DFT results

Calculations on a (11-20)-oriented surface of trigonal MgCd2O3 [P3m1, no. 156] (5.1 Å thick film) with HSE06@PBE yield a computed direct gap E_g,dir of 2.555 eV.
Calculations on the (11-20) surface of InScZnO4 [R3m] (3.4 Å film) with PBE yield a computed direct gap E_g,dir of 2.488 eV.